{"formula": "Bi2ZnMnNa2", "sg": "P-4m2", "xc": "DFT (PBE)", "V/N [Å³/atom]": 26.3}